First-principles data

Calculations on the reaction SnH4(g) → SnH3* + H* (dissociative adsorption) at two bonded surface atoms (bare Si and bare Si) on otherwise H-covered Si(110) (1.25 nm² cell) with transition-state theory on r2SCAN+rVV10 (remark: this method missed its lab check on barriers) yield a log10 of the number of barrier crossings per second per free site from the gas at 1 Torr, 800 °C of 4.3, a log10 of the number of barrier crossings per second per free site from the gas at 1 Torr, 1000 °C of 4.0, a common logarithm of the rate constant in s⁻¹ for the adsorbed reactant to cross the barrier at 400 °C of 11.5, a common logarithm of the rate constant in s⁻¹ for the adsorbed reactant to cross the barrier at 600 °C of 11.7, a common logarithm of the rate constant in s⁻¹ for the adsorbed reactant to cross the barrier at 800 °C of 11.8 and a common logarithm of the rate constant in s⁻¹ for the adsorbed reactant to cross the barrier at 1000 °C of 11.8.